[rev-vdW-DF2] CH3CH2I/Ru(0001): smallest bond length between I of the adsorbate and Ru of the surface = 2.69 Å, C–H bond length in the adsorbate = 1.10 Å, C–C bond length in the adsorbate = 1.50 Å, C–I bond length in the adsorbate = 2.28 Å